According to r2SCAN+rVV10, a surface Ru atom (bonded to H and 9 Ru, and to C and Si of the adsorbate; level with the adsorbate-free surface's top heavy atom) beside reacted SiMe2Cl2 (split into C2H6ClSi (on Ru) and Cl (on Ru)) on clean Ru(0001) (surface coverage 0.99 nm⁻²) (remark: other products may be lower) has a Ru-H bond distance of 2.04 angstrom, a lower end of the Ru–Ru bond-length range of 2.60 angstrom, a longest Ru–Ru bond length of 2.76 angstrom, a Ru(surface)-C(adsorbate) bond distance of 2.60 angstrom and a Ru(surface)-Si(adsorbate) bond distance of 2.82 angstrom.
According to r2SCAN+rVV10, a surface Ru atom (bonded to H, 6 Al and 4 Ru, and to C of the adsorbate; level with the adsorbate-free surface's top heavy atom) beside reacted HfCp(NMe2)3 (split into C11H22HfN3 (on Al and Ru) and H (on Ru)) on pristine RuAl(110) (surface coverage 1.00 nm⁻²) (remark: other products may be lower) has a Ru-H bond distance of 1.97 angstrom, a min. Ru-Al bond distance of 2.56 angstrom, a longest Ru-Al bond distance of 2.65 angstrom, a lower end of the Ru–Ru bond-length range of 2.96 angstrom, a longest Ru–Ru bond length of 3.02 angstrom and a Ru(surface)-C(adsorbate) bond distance of 2.44 angstrom.